Calculated properties

glassy InGaZnO4, Ga atom (neighbours O at 1.82, 1.83, 1.85 and 1.91 Å; nearest metal In at 2.92 Å; 2.92 Å from the defect) at interstitial H (charge 0; as H on metal; nearest metals Zn at 1.7 Å, Zn at 2.7 Å, Zn at 2.8 Å, Ga at 2.9 Å and Zn at 3.0 Å) by r²SCAN (remark: a learned potential made the glass; this form is never the stable one in HSE06) => s contribution to the local spin moment in the PAW sphere -0.001 electrons, atomic p spin population (PAW sphere) -0.001 electrons, net spin of d character in the atom's projector augmented-wave sphere 0.000 electrons
ScGe (Cmcm, orthorhombic), (110)-oriented single crystal, current in the (110) plane at 90° to [001], completely diffuse boundary scattering at the surfaces by r2SCAN + a Boltzmann size-effect model (remark: not checked against measurements; its bulk resistivity comes from a calculation that missed its lab check) => 295 K resistivity of a square nanowire, 5 nm × 5 nm cross-section 125 micro-ohm cm, 295 K resistivity of a square nanowire, 10 nm × 10 nm cross-section 78.7 micro-ohm cm, 295 K resistivity of a square nanowire, 20 nm × 20 nm cross-section 56.3 micro-ohm cm
Ti2CN (I41/amd, tetragonal), Si diffusion via vacancies, atomically ordered alloy, impurity substituting for titanium and paired with a vacant titanium site by optB86b-vdW on r2SCAN geometries (remark: the same calculation in r2SCAN missed its lab check) => activation energy of diffusion at a fixed vacancy concentration 3.74 eV
beta-Ga2O3, Li_Ga center, Ga site type: 4 × O at mean 1.84 Å, spin polarization 2 μB at q = 0 and 1 μB at q = -1 by DD-r2SCAN (remark: such values missed their lab check) => emission linewidth at 0 K for electron capture by the 0 charge state 0.60 eV
gaseous (N,N'-diisopropylacetamidinato)copper dimer ([Cu(iPr-amd)]2), C atom (bonded to 3 H and C; C-C 1.53 Å; one of 8 alike), gas phase, single molecule by r2SCAN ΔSCF on r2SCAN+rVV10 geometries (remark: its lab check passed, but lacked some of these elements) => C 1s binding energy (referenced to the vacuum level, calibrated to one measured line) 289.89 eV, XPS chemical shift of C 1s vs. C bonded to 4 H in CH4(g) -0.95 eV, initial-state contribution to the C 1s core-level shift relative to C bonded to 4 H in gas-phase CH4 0.09 eV, screening contribution to the C 1s binding energy shift with respect to C bound to 4 H atoms in gaseous CH4 -1.04 eV
polar Pca2₁ HfO2 containing Ba on 3.12% of cation sites together with compensating O-site vacancies on 1.56% of O sites, (111)-oriented film at 0% epitaxial strain, biaxial, one Hf31BaO63 special quasirandom structure, uniform switching in which polar layers become spacers and vice versa by HSE06 on r2SCAN+rVV10 geometries (remark: not checked against measurements; may be too low, as this method's own top may lie elsewhere; another path to the same state is lower) => polarization reversal barrier 59.9 meV per formula unit
fcc Ir(110) with one adsorbed F atom per cell, 125 Å² surface cell by LAK + Boltzmann transport (remark: the same calculation in r2SCAN missed its lab check) => 1 - p (0 for a specular surface) 0.553, ⟨Δρ·d⟩ per surface, average over current directions, thick film 3.92 μΩ cm nm, one surface's contribution to (ρ − ρ0)d in a thick film with current along [1-10] 2.81 μΩ cm nm, one surface's contribution to (ρ − ρ0)d in a thick film with current along [001] 5.02 μΩ cm nm, diffuse electron scattering cross section per defect 8.7 Å², excess ρ·t over the clean surface for a normalized defect density of 1 nm⁻² 0.61 μΩ cm nm
VSi2 (P6222, hexagonal), vanadium-on-Si antisite by r2SCAN + dilute-defect thermodynamics (remark: not checked against measurements) => E_f^eff (300 °C, stoichiometric) 2.08 eV, effective defect formation energy E_f,eff from the local Arrhenius slope of concentration at 300 °C, off-stoichiometric with 0.2 at.% excess Si 5.21 eV, effective defect formation energy E_f,eff from the local Arrhenius slope of concentration at 300 °C, off-stoichiometric with 0.2 at.% excess V 0.00 eV
CH2CN/CoAl(110) with mixed Al/Co termination by rev-vdW-DF2 (remark: this method missed its lab check) => formation energy relative to CH4(g), NH3(g) and H2(g) 2.37 eV
gas-phase reaction SiCl3(NEtMe) → SiCl3(NHMe) + C2H4 by transition-state theory on PBE0-D3(BJ) (remark: not checked against measurements) => log10 of the HPL rate constant k∞ in s⁻¹ at 200 °C -19.7, log10 of the HPL rate constant k∞ in s⁻¹ at 300 °C -13.9, log10 of the HPL rate constant k∞ in s⁻¹ at 400 °C -9.7
Mo3Al (Pm-3n, cubic), disorder due to antisite defects, S_LRO = 0.50, versus 1 for the ordered crystal and 0 for random site occupancy by r2SCAN on PBEsol geometries => density of states at the Fermi level 0.60 states/(eV atom), ΔE per atom with respect to the ideal crystal 0.187 eV atom⁻¹
SiOCH model surface of methylated a-SiO2 (2.8 Si-CH3/nm², 1.4 OH/nm²), reaction [C4H10O3Si]H* + Ru(EtCp)2 → [C4H10O3Si]Ru(EtCp)* + EtCpH (Ru(EtCp)2 = bis(ethylcyclopentadienyl)ruthenium) at a full inhibitor layer of butyltrihydroxysilane (bound by Si(nBu)(OH)3 → SiC4H11O3* + H*; 2.8 per nm²), less one molecule per cell,, 1.45 nm² supercell, gas pressure 10 Pa by transition-state theory on r2SCAN+rVV10 (remark: not checked against measurements; one patch of a glass that a learned potential made; the separated products may be too high; the slab may have a lower form; with estimated vibrations) => Arrhenius activation energy for product desorption into the gas phase at 250 °C 1.24 eV, log10 A (s⁻¹) for desorption of the gaseous product at 250 °C 19.2, log10(k_des/s⁻¹) of the gaseous product at 250 °C 7.3
a-Si3N4 with 4.3 NH2/nm² and 4.3 NH/nm², reaction [C5H9O2]* + HfCp(NMe2)3 → NMe2* + [C5H9O2]Hf(C5H5)(NMe2)2 (HfCp(NMe2)3 = (cyclopentadienyl)tris(dimethylamido)hafnium) at a full inhibitor layer of pivalic acid (bound by tBuCOOH + NH2* → C5H9O2* + NH3; 3.4 per nm²), 1.16 nm² periodic slab model by HSE06-D3(BJ)//r2SCAN+rVV10 (remark: not checked against measurements; from a constrained structure, not a true saddle; its edge-sharing tetrahedra may be unusually reactive; one patch of a glass that a learned potential made; other bonds change too; the slab has a lower form) => energy of the transition state with respect to the separated reactants 6.24 eV, transition-state energy relative to the adsorbed state 6.99 eV
a-InGaZnO (In:Ga:Zn = 1:1:4), O atom (bonded to 2 In and 2 Zn; 1.88 Å from the defect) at interstitial H (charge +1; as a hydroxyl; nearest metals Zn at 2.4 Å, Ga at 2.5 Å, Zn at 2.7 Å, Zn at 2.7 Å and Zn at 2.7 Å) by HSE06 on r2SCAN geometries (remark: such values missed their lab check; a learned potential made the glass; includes a lasting rearrangement of the glass) => ¹⁷O NMR quadrupolar coupling parameter C_Q 3.22 MHz
F_Se point defect in 1L Janus MoSSe (2H), free-standing by r2SCAN+rVV10 (remark: not checked against measurements) => formation energy of the neutral defect relative to gas-phase F2 and solid Se -1.07 eV
half-Heusler LiInSn (F-43m, cubic), relaxed using the r2SCAN functional by HSE06 + Boltzmann transport with a constant relaxation time (remark: the same calculation in r2SCAN missed its lab check on Hall coefficients for a constant mean free path; its Fermi surface is small, so slight doping could change this greatly) => ordinary RH at 295 K (low-field limit, negative if electron-like) -509 ×10⁻¹⁰ m³/C